At the transition-state theory on optB88-vdW//r2SCAN+rVV10 level, tetrakis(ethylmethylamido)hafnium adsorbed on a full inhibitor layer of 3-hexyne (bound by hexyne → C6H9* + ½ H2; 2.7 per nm²), less one molecule per cell, on bare Cu(111) surface (1.48 nm² supercell) (remark: not checked against measurements; with estimated vibrations) shows an Arrhenius activation energy of molecular desorption at 250 °C of 1.20 eV, a log10 of the rate constant for non-dissociative desorption in s⁻¹ at 150 °C of 6.1, a log10 of the rate constant for non-dissociative desorption in s⁻¹ at 250 °C of 8.9 and a log10 of the rate constant for non-dissociative desorption in s⁻¹ at 350 °C of 10.7. At the transition-state theory on optB88-vdW//r2SCAN+rVV10 level, tetrakis(dimethylamido)hafnium adsorbed on a full inhibitor layer of ethanol (bound by EtOH + OH* → C2H5O* + H2O; 5.9 per nm²) on amorphous HfO2 film surface with an areal OH density of 6.7/nm² (1.19 nm² supercell) (remark: not checked against measurements; one patch of a glass that a learned potential made; with estimated vibrations) shows an Arrhenius activation energy of molecular desorption at 250 °C of 0.98 eV, a log10 of the rate constant for non-dissociative desorption in s⁻¹ at 150 °C of 7.4, a log10 of the rate constant for non-dissociative desorption in s⁻¹ at 250 °C of 9.7 and a log10 of the rate constant for non-dissociative desorption in s⁻¹ at 350 °C of 11.2. At the transition-state theory on optB88-vdW//r2SCAN+rVV10 level, 2,2,6,6-tetramethyl-3,5-heptanedione (enol) adsorbed on methylated a-SiO2 slab modeling SiOCH, bearing 2.8 Si-CH3 groups and 1.4 OH groups per nm² (1.45 nm² supercell) (remark: not checked against measurements; one patch of a glass that a learned potential made; the slab may have a lower form) shows an Arrhenius activation energy of molecular desorption at 250 °C of 1.25 eV, a log10 of the rate constant for non-dissociative desorption in s⁻¹ at 150 °C of 4.0, a log10 of the rate constant for non-dissociative desorption in s⁻¹ at 250 °C of 6.8, a log10 of the rate constant for non-dissociative desorption in s⁻¹ at 350 °C of 8.7 and a log10 of the rate constant for non-dissociative desorption in s⁻¹ at 450 °C of 10.1. According to transition-state theory on optB88-vdW//r2SCAN+rVV10, (2,4-dimethylpentadienyl)(ethylcyclopentadienyl)ruthenium adsorbed on a full inhibitor layer of acetylacetone (enol) (bound by Hacac → C5H7O2* + ½ H2; 2.5 per nm²) on bare Ru(0001) (1.57 nm² cell) (remark: not checked against measurements; with estimated vibrations) has an Arrhenius activation energy of molecular desorption at 250 °C of 1.06 eV, a log10 of the rate constant for non-dissociative desorption in s⁻¹ at 150 °C of 6.3, a log10 of the rate constant for non-dissociative desorption in s⁻¹ at 250 °C of 8.7 and a log10 of the rate constant for non-dissociative desorption in s⁻¹ at 350 °C of 10.3. According to transition-state theory on optB88-vdW//r2SCAN+rVV10, RuO4 adsorbed on a full inhibitor layer of 2,2,6,6-tetramethyl-3,5-heptanedione (enol) (bound by Hthd + NH2* → C11H19O2* + NH3; 1.7 per nm²) on amorphous Si3N4 with 4.3 NH2 and 4.3 NH per nm² (1.16 nm² cell) (remark: not checked against measurements; its electronic state is in doubt; one patch of a glass that a learned potential made; the slab has a lower form; with estimated vibrations) has an Arrhenius activation energy of molecular desorption at 250 °C of 0.55 eV, a log10 of the rate constant for non-dissociative desorption in s⁻¹ at 150 °C of 8.8, a log10 of the rate constant for non-dissociative desorption in s⁻¹ at 250 °C of 10.1 and a log10 of the rate constant for non-dissociative desorption in s⁻¹ at 350 °C of 10.9. At the transition-state theory on optB88-vdW//r2SCAN+rVV10 level, HfCl4 adsorbed on a full inhibitor layer of pyridine (bound by pyridine + H* → C5H6N*; 1.4 per nm²), less one molecule per cell, on amorphous TiO2 with 4.1 OH per nm² (1.46 nm² cell) (remark: not checked against measurements; one patch of a glass that a learned potential made; with estimated vibrations) shows an Arrhenius activation energy of molecular desorption at 250 °C of 2.29 eV, a log10 of the rate constant for non-dissociative desorption in s⁻¹ at 150 °C of -9.1, a log10 of the rate constant for non-dissociative desorption in s⁻¹ at 250 °C of -3.9 and a log10 of the rate constant for non-dissociative desorption in s⁻¹ at 350 °C of -0.4. According to transition-state theory on rev-vdW-DF2//r2SCAN+rVV10, triisobutylaluminium adsorbed on bare Mo(110) surface (1.54 nm² supercell) (remark: this method missed its lab check on desorption) has an Arrhenius activation energy of molecular desorption at 250 °C of 2.64 eV, a log10 of the rate constant for non-dissociative desorption in s⁻¹ at 150 °C of -10.7, a log10 of the rate constant for non-dissociative desorption in s⁻¹ at 250 °C of -4.7, a log10 of the rate constant for non-dissociative desorption in s⁻¹ at 350 °C of -0.6 and a log10 of the rate constant for non-dissociative desorption in s⁻¹ at 450 °C of 2.3. According to transition-state theory on r2SCAN+rVV10, isopropoxodimethylaluminium adsorbed on a full inhibitor layer of (dimethylamino)trimethylsilane (bound by SiMe3(NMe2) → SiC5H14N* + ½ H2; 2.0 per nm²), less one molecule per cell, on bare W(110) surface (1.48 nm² supercell) (remark: not checked against measurements; with estimated vibrations) has an Arrhenius activation energy of molecular desorption at 250 °C of 2.87 eV, a log₁₀ of the Arrhenius prefactor for desorption of the intact molecule, in s⁻¹, at 250 °C of 19.9, a log10 of the rate constant for non-dissociative desorption in s⁻¹ at 150 °C of -14.3, a log10 of the rate constant for non-dissociative desorption in s⁻¹ at 250 °C of -7.8 and a log10 of the rate constant for non-dissociative desorption in s⁻¹ at 350 °C of -3.3. At the transition-state theory on rev-vdW-DF2//r2SCAN+rVV10 level, bis(tert-butylimido)bis(dimethylamido)molybdenum adsorbed on a full inhibitor layer of ethanol (bound by EtOH + OH* → C2H5O* + H2O; 5.4 per nm²), less one molecule per cell, on amorphous Al2O3 film surface with an areal OH density of 7.2/nm² (1.11 nm² supercell) (remark: not checked against measurements; crowded by its periodic images; one patch of a glass that a learned potential made; the slab has a lower form; with estimated vibrations) shows an Arrhenius activation energy of molecular desorption at 250 °C of 0.78 eV, a log10 of the rate constant for non-dissociative desorption in s⁻¹ at 150 °C of 10.4 and a log10 of the rate constant for non-dissociative desorption in s⁻¹ at 250 °C of 12.2. According to transition-state theory on HSE06-D3(BJ)//r2SCAN+rVV10, PCl3 adsorbed on amorphous Si2N2O slab bearing NH2 (1.7 nm⁻²), OH (3.4 nm⁻²) and NH (3.4 nm⁻²) (1.18 nm² supercell) (remark: not checked against measurements; one patch of a glass that a learned potential made; the slab has a lower form) has an Arrhenius activation energy of molecular desorption at 250 °C of 0.53 eV, a log10 of the rate constant for non-dissociative desorption in s⁻¹ at 150 °C of 9.8, a log10 of the rate constant for non-dissociative desorption in s⁻¹ at 250 °C of 11.0, a log10 of the rate constant for non-dissociative desorption in s⁻¹ at 350 °C of 11.8 and a log10 of the rate constant for non-dissociative desorption in s⁻¹ at 450 °C of 12.4. According to transition-state theory on ωB97M-V//r2SCAN+rVV10, (dimethylamino)trimethylsilane adsorbed on hydroxyl-covered hexagonal La2O3(0001) (OH coverage 10.0 nm⁻²) (1.20 nm² supercell) (remark: not checked against measurements; the slab has a lower form; the surface has many forms, and lower ones may exist) has an Arrhenius activation energy of molecular desorption at 250 °C of 0.68 eV, a log10 of the rate constant for non-dissociative desorption in s⁻¹ at 150 °C of 9.9, a log10 of the rate constant for non-dissociative desorption in s⁻¹ at 250 °C of 11.5 and a log10 of the rate constant for non-dissociative desorption in s⁻¹ at 350 °C of 12.5. According to transition-state theory on r2SCAN+rVV10, MoOF4 adsorbed on a full inhibitor layer of acetic acid (bound by AcOH → C2H3O2* + ½ H2; 5.6 per nm²) on clean (100)-oriented TiN surface (1.78 nm² supercell) (remark: not checked against measurements; each molecule is taken to wait as the bound ion; its electronic state is in doubt; the adsorbed precursor is ionized, so this holds only at about one per cell; with estimated vibrations) has an Arrhenius activation energy of molecular desorption at 400 °C of 1.23 eV, a log₁₀ of the Arrhenius prefactor for desorption of the intact molecule, in s⁻¹, at 400 °C of 15.9, a log10 of the rate constant for non-dissociative desorption in s⁻¹ at 250 °C of 4.0, a log10 of the rate constant for non-dissociative desorption in s⁻¹ at 400 °C of 6.7 and a log10 of the rate constant for non-dissociative desorption in s⁻¹ at 550 °C of 8.3.